Calculated properties

r²SCAN predicts that La2Ag12Al5 (space group R-3m) has an ε2 at 0.5 eV excluding the intraband (Drude) term of 113, an ε2 at 0.75 eV excluding the intraband (Drude) term of 77, an ε2 at 1 eV excluding the intraband (Drude) term of 42, an ε2 at 1.25 eV excluding the intraband (Drude) term of 27, an ε2 at 1.5 eV excluding the intraband (Drude) term of 19 and an ε2 at 2 eV excluding the intraband (Drude) term of 14.
r2SCAN+rVV10 gives Ge2P2S6 (space group Pc) an elastic modulus c11 of 61.5 GPa, an elastic modulus c12 of 10.2 GPa, an elastic modulus c13 of 7.0 GPa, an elastic modulus c22 of 29.1 GPa, an elastic modulus c23 of 13.7 GPa and an elastic modulus c33 of 26.8 GPa.
r²SCAN gives Ta2AlC (space group R3m) a DOS(EF) (with SOC) of 0.35 per eV per atom and a binding energy per atom relative to free atoms (SOC included) of 7.14 eV/atom.
r2SCAN+rVV10 gives KC6OF5·2H2O (space group C2/c) an elastic modulus c46 of -5.3 GPa.